We ran DFT-r2SCAN on the (101) surface of Ba2HfTiO6 (space group P4mm) and found that its E_surf is 1.34 J/m2. When a (10-13)-oriented CaAuAs surface (space group P63/mmc) is calculated with r2SCAN+rVV10, the E_surf is 0.95 J/m2. We ran DFT-r2SCAN on a (110)-oriented Fe3Co surface (space group P4/mmm) and found that its E_surf is 2.68 J/m2. When the (010) surface of CaMoO3 (space group Pnma) is calculated with DFT-r2SCAN, the E_surf is 1.33 J/m2. When a (110)-oriented chalcopyrite CdGeAs2 surface is calculated with r2SCAN+rVV10, the E_surf is 0.70 J/m2. When a (110)-oriented L21 Co2CrAl surface is calculated with DFT-r2SCAN, the E_surf is 2.63 J/m2. When a (001)-oriented V4O7 surface (space group P-1) is calculated with DFT-r2SCAN, the E_surf is 1.12 J/m2. We ran DFT-r2SCAN on a (110)-oriented VRh8 surface (space group I4/mmm) and found that its E_surf is 2.46 J/m2. We ran DFT-r2SCAN on a (10-11)-oriented Sc3MgCo8 surface (space group R3m) and found that its E_surf is 2.06 J/m2. We ran DFT-r2SCAN on a (170)-oriented Nb2B3 surface (space group Cmcm) and found that its E_surf is 2.67 J/m2. We ran r2SCAN+rVV10 on the (010) surface of PON9 (space group P21/c) and found that its E_surf is 0.17 J/m2. When the (201) surface of CuMgInTe3 (space group Cm) is calculated with r2SCAN+rVV10 (remark: may be polar), the E_surf is 0.50 J/m2. We ran r2SCAN+rVV10 on a (10-1)-oriented C20H4B2F10 surface (space group P-1) and found that its E_surf is 0.13 J/m2. When a (011)-oriented MnFe4 surface (space group Fmmm) is calculated with DFT-r2SCAN, the E_surf is 2.22 J/m2. When the (20-1) surface of CuAlTeSe (space group Cc) is calculated with r2SCAN+rVV10, the E_surf is 0.55 J/m2. We ran DFT-r2SCAN on a (10-11)-oriented PrTiN2 surface (space group R-3m) and found that its E_surf is 1.05 J/m2.